When Ag2ZnSnS4 (I-42m) (+1.6% biaxial strain in the (100) plane) is calculated with DFT (PBEsol), the energy relative to the unstrained cell is 1.808 meV/atom and the mean in-plane stress, positive in tension is 0.828 GPa. We ran DFT (PBEsol) on Ni₃Ru₃ZrSc (P4̄m2, no. 115) (at 5 GPa) and found that its volume is 13 Å³/atom. When Cs2Ni2Si2O7 (P-31m) is calculated with PBE+U, the largest spin moment on one atom is 1.820 μB. We ran DFT (PBEsol) on MgCuAl4O8 (F-43m) (-2% uniaxial strain along [001]) and found that its volume is 9 Å³/atom.